Simulation summary

When Na3CaLuSe4 (space group P-43m) is calculated with DFT-PBEsol, the theoretical widest DOS gap near the Fermi level E_F is 2.287 eV and the theoretical highest occupied to lowest unoccupied eigenvalue gap is 2.287 eV.
When LiAgTa2O6 (space group R3) is calculated with revPBE, the theoretical widest DOS gap near the Fermi level E_F is 2.304 eV and the theoretical highest occupied to lowest unoccupied eigenvalue gap is 2.304 eV.
When a neutral Te vacancy (next to 2 Hg and 2 Zn) in CdHg2Zn2Te5 (space group Cm) (30-atom cell) is calculated with DFT-PBEsol, the theoretical widest DOS gap near the Fermi level E_F is 0.799 eV and the theoretical highest occupied to lowest unoccupied eigenvalue gap is 0.799 eV.
We ran HSE06@PBE on rock-salt sodium fluoride and found that its theoretical widest DOS gap near the Fermi level E_F is 8.254 eV and its theoretical highest occupied to lowest unoccupied eigenvalue gap is 8.254 eV. In the lab, it shows a band gap of 11.5 eV (approximate value).